Calculated properties

Crystal  Space group  System  Functional  Result
tetragonal HfNbO4  P-4m2  -3.6% uniaxial strain along [110]  SevenNet-l3i5 (machine-learned potential)  cell volume per atom 11.2 Å³/atom
Pb2TiVO6  P4/mmm  -  DFT-LDA  D(E) averaged from about 0.2 eV below to about 0.2 eV above E_F 0.282 states/eV per atom; spin polarisation near the Fermi level 43.85 %; max. atomic spin moment m_s 0.609 μ_B